DFT results

bixbyite indium oxide (Ia-3), point defect Os_In, charge +1, spin 1, on the In site with 6 O at a mean 2.18 Å, about Ci symmetry, nucleus: Os with 6 O at 1.99 to 2.05 Å, part of the defect and with the most spin
functional: DFT-HSE06
remark: transition-metal guests' couplings missed their lab check; much of the isotropic part may be the PAW potential's error; the PAW potential made test molecules' isotropic parts too large; the orbital term is left out, and may be large; the isotropic part lacks core polarization; in a test radical the isotropic part was over 25% off the all-electron value
A_iso(¹⁸⁹Os): -332 MHz